PBEsol (partly with r2SCAN force constants) + T-matrix and Boltzmann transport predicts that a strontium atom occupying a silicon lattice site in 3C-SiC in F4̄3m, #216 (1 × 10^20 defects per cm^3, each with charge +2 and 2 unpaired electrons, no phonon scattering by free carriers) (remark: the same calculation in r2SCAN missed its lab check on dopants that give free carriers; leaves out scattering by the defect's spin or reorientation; may not be converged in the phonon mesh; from a small supercell, whose images affect the defect strongly) has a lattice thermal conductivity at 300 K (with only the defect's mass change) of 223 W/(m K).